| formula | case | functional | remark | shortest bond from adsorbate O to surface Hf [Å] | shortest bond from adsorbate Ti to surface O [Å] | largest change in d(Ti–O) from the free to the adsorbed molecule [Å] | largest change in d(C–O) from the free to the adsorbed molecule [Å] |
|---|---|---|---|---|---|---|---|
| Ti(OMe)4 adsorbed on hydroxylated monoclinic HfO2(-111), with 2.3 terminal OH and 2.3 bridging OH per nm² | coverage 0.76 per nm², intact | r2SCAN+rVV10 | a bond of the surface opens | 2.21 | 1.93 | 0.111 | 0.026 |